Simulation summary

[transition-state theory on r2SCAN+rVV10 (no better than guessing on published processes)] bare TiN(100) vs. amorphous SiO2 (4.1 OH nm⁻²), initial uptake of RuO4 after the inhibitor 1,2,4-triazole (100 Pa; a full layer wherever it stays), precursor gas at 10 Pa (remark: this method missed its lab check on sticking probabilities; first steps on ideal surfaces, not a film's selectivity; one patch of a glass that a learned potential made; the limits are for a further step that takes 1 s or no time; the slab has a lower form; this approach missed its lab check on selectivity; uptake on TiN(100) is rough): lower bound of log10 of the TiN(100)-to-SiO2 uptake-rate ratio at 150 °C = 0.4, lower bound of log10 of the TiN(100)-to-SiO2 uptake-rate ratio at 250 °C = 0.4, lower bound of log10 of the TiN(100)-to-SiO2 uptake-rate ratio at 350 °C = 0.5, upper limit of lg(R_TiN(100)/R_SiO2) at T = 150 °C = 12.4, upper limit of lg(R_TiN(100)/R_SiO2) at T = 250 °C = 12.5, upper limit of lg(R_TiN(100)/R_SiO2) at T = 350 °C = 12.5